Computed values

Calculations on Nb6GaPt in Pm-3 with LDA (VWN) yield a theoretical band gap of 0.00 eV.

Calculations on AuAlZn in P4/nmm (3 + 3 superlattice) with LDA yield a theoretical band gap of 0.00 eV.

With HSE06, we obtain for tetragonal CaLaSeTe in P4/mmm, no. 123 (periodic 3/3 multilayer) a theoretical band gap of 0.00 eV.

Calculations on tetragonal HfNW2 in P4/nmm, no. 129 with r²SCAN yield a theoretical band gap of 0.00 eV.